Computed values

We ran vdW-DF-cx on CuAgBr2 (P-4m2) (remark: doubtful: the cell and its end members may not have kept one structure) and found that its mixing energy relative to AgBr and CuBr in the F-43m structure is 2.826 meV atom⁻¹.
We ran PW91 on CuAg3Br4 (P-43m) (remark: doubtful: it includes the strain energy of another functional's geometry) and found that its mixing energy relative to AgBr and CuBr in the F-43m structure is 2.575 meV atom⁻¹.